Computed values

r²SCAN gives amorphous Ga2O3 containing an H_i defect (180-atom sample no. 4, Fermi level at the conduction band minimum, against ½H2) (remark: a learned potential made the glass; the activation energy is too high, to judge by measurements) a lowest formation energy plus long-range migration barrier (charge +1) of 0.89 eV. PBEsol on rescaled r2SCAN geometries predicts that a freestanding 1.13-nm-thick (11-20)-oriented thin film of hexagonal molybdenum phosphide (MoP) in P-6m2, #187 (7 atomic layers, with 5.6 N atoms/nm² adsorbed in an ordered layer on the top face, 300 K, current along [1-100]) (remark: not checked against measurements; functionals differ widely on its moments) has a ballistic conductance per width (Fermi level shifted by -0.2 eV) of 4.20 G₀/nm, a ballistic conductance per width (Fermi level shifted by -0.1 eV) of 4.44 G₀/nm, a ballistic conductance per width (Fermi level shifted by +0.1 eV) of 4.60 G₀/nm and a ballistic conductance per width (Fermi level shifted by +0.2 eV) of 3.84 G₀/nm. HSE gives a vacancy–barium defect pair (V_O–Ba_Hf) in m-hafnium oxide (charge -1, spin 1/2, on the O site with 3 Hf at a mean 2.08 Å, about C1 symmetry) a net spin on all the Ba atoms of 0.17 electrons, a net spin on all the Hf atoms of 0.53 electrons and a net spin on all the O atoms of 0.30 electrons. rev-vdW-DF2 predicts that the reaction of adsorbed Ir(hfac) with adsorbed H giving adsorbed Ir and adsorbed Hhfac on Ir(111) (Hhfac: hexafluoroacetylacetone (enol), hfac: hexafluoroacetylacetonate) (remark: this method puts whole depositions too far uphill) has a reaction energy (each species adsorbed separately) of 0.43 eV. GGA-PBEsol predicts that Ti substituting for Al at the coincidence interface of NiAl(110) with bcc Ta(110) (one solute atom per 0.70 nm², matched at 2:3 surface cells, rotated by 0°, Ta strained by 0.1% and 0.1%) (remark: the same calculation in r2SCAN missed its lab check; an idealized interface, with no sites tried inside the Ta; the conductor would break within itself first) has a Rice-Wang change in the work of separation per solute atom (negative if embrittling) (solute on the NiAl fracture surface) of -0.08 eV. DD-PBE0 on HSE06 geometries predicts that Ga on Mg's site next to Na on Mg's site in MgO in Fm-3m (charge -1, spin 1/2, about C2v symmetry, nucleus: Mg with 6 O at 2.07 to 2.14 Å, 4.15 Å from the atom with the most spin, mean of 2 alike) (remark: this charge is never the stable one; the isotropic part lacks core polarization) has an isotropic ²⁵Mg hyperfine coupling a of -6.17 MHz and an axial ²⁵Mg hyperfine coupling b (A∥ = a + 2b) of -0.32 MHz. r2SCAN ΔSCF predicts that Al on Zr's site next to Y on Hf's site in HfZrO4 in Pc (polar orthorhombic phase, Hf and Zr in alternate (001) planes, charge -2, atom: Y with 7 O at 2.14 to 2.41 Å, part of the defect) (remark: such values missed their lab check, which had only other elements) has a core-level Y 3d binding-energy shift (relative to Y on Hf's site at charge -1) of -0.04 eV, an initial-state part of the Y 3d shift (relative to Y on Hf's site at charge -1) of -0.03 eV and a final-state (screening) part of the Y 3d shift (relative to Y on Hf's site at charge -1) of -0.01 eV. r2SCAN ΔSCF on r2SCAN+rVV10 geometries gives a C atom (in C11H10Co2O5; bonded to 3 H and C; one of 3 alike) of the adsorbed product of the step CCTBA → CO* + C11H10Co2O5* (CCTBA dissociates at its Co-C bond) on bare (0001) surface of α-Al2O3 (coverage 0.73 per nm²) (remark: not checked against measurements; the product may have lower forms) a core-level C 1s binding-energy shift (relative to C bonded to 3 H and C in gaseous CCTBA) of -0.71 eV, an initial-state part of the C 1s shift (relative to C bonded to 3 H and C in gaseous CCTBA) of -0.07 eV and a final-state (screening) part of the C 1s shift (relative to C bonded to 3 H and C in gaseous CCTBA) of -0.64 eV. HSE06 on r2SCAN geometries gives an O atom (bonded to 2 In, 1 Ga and 1 Zn at 1.86 to 2.53 Å) in amorphous indium gallium zinc oxide with an atomic ratio of In:Ga:Zn = 3:1:1 (defect-free, quenched sample 7) (remark: such values missed their lab check; a learned potential made the glass) a quadrupole coupling C_Q of ¹⁷O of 2.28 MHz. PBEsol ΔSCF on r2SCAN+rVV10 geometries gives a Cl atom (in Cl2MoO2; bonded to Mo; one of 2 alike) of reacted MoO2Cl2 (split into Cl2MoO (on O) and O (on Si)) on OH–Si(111) with 100% coverage of the atop sites (coverage 0.87 per nm²) (remark: its lab check passed, but had no case like this; an idealized termination; other products may be lower) a core-level Cl 2p3/2 binding energy (from the vacuum level of the adsorbate-free surface, calibrated to one measured line) of 202.37 eV. ωB97M-V/C-PCM//B3LYP-D4 gives Si–O bond cleavage in the low-k organosilicate cluster model Si(CH3)2(OH)–OSi(OH)3 by HF with H3PO4 in aqueous solution (3 further explicit waters, etchant at 1 mol/L, its parts already together, associative path) (remark: this method missed its lab check; in ωB97M-V/SMD it lies below a neighboring minimum, so is no barrier from that side) a Gibbs energy of the second transition state relative to the separated reactants (H transfer, 25 °C) of 79.4 kJ/mol and a Gibbs energy of the third transition state relative to the separated reactants (Si-O breaks and H transfer, 25 °C) of 80.6 kJ/mol. harmonic transition-state theory on RPBE//rev-vdW-DF2 predicts that the reaction Al(C2H5)3* → Al(C2H5)2* + C2H5* on Al-terminated RuAl(100) precovered with 1.9 chd per nm² (1.61 nm² cell, chd: 1,3-cyclohexadiene) (remark: the barrier may be too high, as the path starts above the reactants' lowest state; may be too fast, as any rise to the separated fragments isn't counted; the reactant is unbound in this method, so this means little) has a log10 of the forward rate constant in s⁻¹ (200 °C) of 7.6, a log10 of the forward rate constant in s⁻¹ (300 °C) of 8.7 and a log10 of the forward rate constant in s⁻¹ (400 °C) of 9.5. r2SCAN ΔSCF gives an O atom (of a hydroxyl; neighbours Ga at 1.90 Å (which has 4 O), Zn at 2.00 Å (5 O); H at 1.000 Å; 1.0 Å from the defect) at interstitial H (charge +1; as a hydroxyl; nearest metals Ga at 2.2 Å, Ga at 2.4 Å, Zn at 2.5 Å, In at 3.0 Å and In at 3.0 Å) in amorphous indium gallium zinc oxide with an atomic ratio of In:Ga:Zn = 3:2:1 (remark: a learned potential made the glass; without the cell's charged background, about 0.2 eV higher per unit of positive charge) a core-level O 1s binding-energy shift (relative to its element's mean in the defect-free film) of 1.43 eV. HISS gives an interstitial carbon atom in monoclinic zirconia in P21/c, #14 (net spin 0 μB at charge +2 and 1 μB at charge +1) (remark: one charge is never the lowest (negative U); such values missed their lab check) a vertical emission energy if radiative (electron capture at charge +2) of 0.47 eV and a vertical photoionization energy (electron release from charge +1) of 3.62 eV. r2SCAN+rVV10 gives the reaction Zr-O + NH3 → Zr-NH2 + H-O of one molecule with one Zr-O bond in amorphous ZrSiO4 network (at one 1.99 Å bond picked as typical, with the attacked Zr bonded to 6 O, and the leaving O to 3 Zr at angles of 107° and 119° to the bond) (remark: this method missed its lab check on reaction energies; a learned potential made the glass; other bonds change too; the search is unsure in glasses with a metal; the attacked bond doesn't fully break) a reaction energy (from the free gas and the empty glass, negative if favourable) of 1.01 eV. PBEsol ΔSCF on HSE06 geometries gives an O atom (bonded to 1 Si at 1.60 Å and 1 Hf at 2.06 Å with an angle of 103°; 2.6 Å from the defect's centre; 0.9 Å into the amorphous SiO2 from the interface) at interstitial H (charge -1; 1.1 Å into the orthorhombic HfO2 from the interface) in a stack of orthorhombic HfO2(100) slab supported on non-crystalline SiO2 (remark: atoms' shifts narrowly missed their lab check; one small model of the interface; includes this model's interface dipole) a core-level O 1s binding-energy shift (relative to the mean line inside the orthorhombic HfO2 without the defect) of -0.64 eV, an initial-state part of the O 1s shift (relative to the mean line inside the orthorhombic HfO2 without the defect) of -1.25 eV and a final-state (screening) part of the O 1s shift (relative to the mean line inside the orthorhombic HfO2 without the defect) of 0.61 eV. rev-vdW-DF2 gives the band of the bend of OH bonded to Si (mixed with the Si-O stretch of OH bonded to Si; motion of the slab's own bonds; 2 modes per cell) at the reacting site before the step O-H* + SiMe3(NC4H8) → O-SiMe2(NC4H8)* + CH4 on Q³ α-cristobalite SiO2(101) surface (4.9 SiOH nm⁻²) (1.6 nm² cell) (remark: not checked against measurements) an infrared intensity (per cell, field normal to the surface) of 27 km/mol. harmonic transition-state theory on optB88-vdW//rev-vdW-DF2 predicts that Mo((CH3)3CN)2Cl2(ads) → Mo((CH3)3CN)Cl2(ads) + (CH3)3CN(ads) on the Mo(110) surface precovered with 11.4 Si atoms per nm² (1.75 nm² cell) (remark: the same calculation in rev-vdW-DF2 missed its lab check on clean surfaces' barriers; the surface itself rearranges; an adsorbed state may be short-lived; the barrier may be too high, as the path starts above the reactants' lowest state; may be too fast, as any rise to the separated fragments isn't counted) has a log10 of the forward rate constant in s⁻¹ (200 °C) of 3.2, a log10 of the forward rate constant in s⁻¹ (300 °C) of 4.8 and a log10 of the forward rate constant in s⁻¹ (400 °C) of 6.0. ωB97M-V//r2SCAN+rVV10 gives O3 on unpassivated Ge(111) (2×2) with adatoms and rest atoms (coverage 0.60 per nm², reacted: split into O2 (on Ge) and O (on Ge), 1 O-O bond opened) (remark: the same calculation in r2SCAN+rVV10 missed its lab check; other products may be lower) a reactive adsorption energy from the gas (negative if exothermic) of -7.34 eV. ωB97X-D3(BJ) gives the ligand-exchange pathway from IrH2F4 + SiH4 to IrH3F3 + SiH3F in the gas phase a Si-H distance (reacting bond in the second reactant) of 1.48 Å, a Si-H Mayer bond order (reacting bond in the second reactant) of 0.96 and a Hirshfeld charge on the Si in the second reactant of 0.29 e. HSE06 on r2SCAN geometries gives a Zn atom (bonded to 4 O at 1.87 to 2.09 Å) (the lower in coupling of 2 such) in amorphous gallium zinc oxide with an atomic Ga:Zn ratio of 1:2 (defect-free, quenched sample 3) (remark: such values missed their lab check; a learned potential made the glass; the sign means little, as η is near 1) a quadrupole coupling C_Q of ⁶⁷Zn of 21.5 MHz. r²SCAN predicts that an O atom (neighbours Zn at 1.96 Å (which has 4 O), Zn at 2.00 Å (4 O), In at 2.14 Å (5 O), In at 2.35 Å (6 O)) in amorphous indium gallium zinc oxide with an atomic ratio of In:Ga:Zn = 5:1:6 (defect-free, quenched sample 5) (remark: not checked against measurements; a learned potential made the glass) has an initial-state O 1s binding-energy shift (relative to its element's mean in the defect-free film) of 0.04 eV. r2SCAN ΔSCF on r2SCAN+rVV10 geometries predicts that a surface O atom (bonded to 2 La, and to Zr of the adsorbate; 0.1 Å below the adsorbate-free surface's top heavy atom) beside the adsorbed product of the step O-H* + O-Zr(C5H5)(NMe2)2* → (O)2Zr(C5H5)(NMe2)* + HNMe2 (earlier: ZrCp(NMe2)3 binds at O-H and loses NMe2 as HNMe2) on hydroxylated hexagonal La2O3(0001), with 10.0 OH per nm² (coverage 0.83 per nm²) (remark: its lab check passed, but had no case like this; one of several forms of this termination; the surface is metastable, as it has a lower form; the substrate's O line converged slowly; the product may have lower forms) has an initial-state part of the O 1s shift (relative to the substrate's own line) of 0.16 eV. HSE06 on r2SCAN geometries gives a Ga atom (bonded to 5 O at 1.87 to 2.03 Å) in amorphous gallium zinc oxide with an atomic Ga:Zn ratio of 2:1 (defect-free, quenched sample 8) (remark: such values missed their lab check; a learned potential made the glass) a quadrupole coupling C_Q of ⁷¹Ga of -10.1 MHz.